{"compound": "CrMoN2", "space_group": "No. 164", "method": "r2SCAN meta-GGA", "remark": "doubtful", "magnetization M [μ_B/atom]": 0.41}
{"compound": "GaAlSb2", "space_group": "No. 115", "system": "[110] axis strained uniaxially by +3%", "method": "PET-OMat-S (machine-learned potential)", "E_strain [meV atom⁻¹]": 4.771, "uniaxial tensile stress (negative in compression) [GPa]": 1.646}
{"compound": "Fe2PtNi9", "space_group": "No. 123", "method": "PET-OMat-S (machine-learned potential)", "bulk modulus B [GPa]": 186}
{"compound": "Be3ZnS3Se", "space_group": "No. 160", "method": "PBE+D3", "electron band mass [mₑ]": 0.39}
{"compound": "Pt4SSe4Te3", "space_group": "No. 8", "system": "biaxial ε∥ = +2.4%, (001) plane", "method": "r2SCAN+D3(BJ)", "maximum first-shell bond length around platinum [angstrom]": 2.677, "lattice strain Δd/d0 of the (001) planes [%]": -0.648}
{"compound": "Sc3AlIn2N6", "space_group": "No. 157", "system": "constrained to the Ga3AlIn2N6 lattice", "method": "r2SCAN meta-GGA", "remark": "without LO-TO splitting", "maximum zone-center phonon frequency (no LO-TO splitting) [cm^-1]": 761}
{"compound": "Fe4Co5Ni", "space_group": "No. 123", "system": "[100] axis strained uniaxially by -3%", "method": "GGA-PBEsol", "magnetization M [μ_B/atom]": 1.97}
{"compound": "Ge3Si3N8", "space_group": "Imm2", "system": "+3% biaxial strain in the (001) plane, other dimensions held", "method": "r2SCAN meta-GGA", "⟨σ∥⟩ (tension positive) [GPa]": 17.17}
{"compound": "ScNbO4", "space_group": "No. 36", "method": "SevenNet-0 (machine-learned potential)", "mean atomic volume [Å^3/atom]": 13.3}
{"compound": "In2AlAsSb2", "space_group": "No. 44", "system": "3 GPa", "method": "DFT-LDA", "mean atomic volume [Å^3/atom]": 27.8}
{"compound": "MgCd3S2Se2", "space_group": "No. 8", "system": "-3% biaxial strain parallel to (001), zero out-of-plane strain", "method": "PW91", "direction-averaged hole mass mh (harmonic mean) [mₑ]": 0.313, "E_strain [meV atom⁻¹]": 18.30, "⟨σ∥⟩ (tension positive) [GPa]": -3.807}
{"compound": "HgIn", "space_group": "No. 166", "system": "biaxial ε∥ = -2.4%, (0001) plane", "method": "r2SCAN meta-GGA", "density of states within about 0.2 eV of the Fermi energy [states/eV per atom]": 0.384, "average electron speed at the Fermi level [10⁵ m/s]": 13.38}
{"compound": "Ag6TeSe5", "space_group": "No. 156", "method": "GGA-PBEsol", "density of states within about 0.4 eV of the Fermi energy [states/eV per atom]": 0.336}
{"compound": "SnGe7Si4", "space_group": "No. 8", "system": "-2.25% biaxial strain parallel to (010), zero out-of-plane strain", "method": "PET-OMat-S (machine-learned potential)", "E_strain [meV atom⁻¹]": 12.58, "⟨σ∥⟩ (tension positive) [GPa]": -3.981}
{"compound": "Ti2ZrMoS8", "space_group": "No. 12", "method": "GGA-PBEsol", "enthalpy of formation [eV/atom]": -1.19}
{"compound": "B20 MnSi", "space_group": "No. 198", "method": "r2SCAN meta-GGA", "remark": "doubtful: the run may have ended in a false, metastable or unconverged electronic or spin state", "magnetization M [μ_B/atom]": 0.94, "experimental value": "saturation moment per atom = 0.2 μB (magnetization measurement)"}